DFT results

Q: What does r2SCAN+rVV10 give for HfCl4 adsorbed on a full inhibitor layer of acetic acid (bound by AcOH → C2H3O2* + ½ H2; 7.6 per nm²) on Ru (0001), bare (1.57 nm² cell)?
A: The shortest distance from the molecule's Hf to an inhibitor's C is 3.86 angstrom, the height of the precursor Hf atom above the topmost heavy atom of the undisturbed layer is 3.8 angstrom and the net charge of the adsorbed molecule by Bader charge analysis is -0.02 e.

Task: estimate the r2SCAN+rVV10 result for HfCl4 adsorbed on a full inhibitor layer of benzoic acid (bound by PhCOOH + NH2* → C7H5O2* + NH3; 4.3 per nm²), less one molecule per cell, on a-Si3N4 with 4.3 NH2/nm² and 4.3 NH/nm² (1.16 nm² cell) (remark: one patch of a glass that a learned potential made; the slab has a lower form).
Answer: shortest distance from the molecule's Hf to an inhibitor's C 3.69 angstrom, height of the precursor Hf atom above the topmost heavy atom of the undisturbed layer 0.5 angstrom and net charge of the adsorbed molecule by Bader charge analysis -0.02 e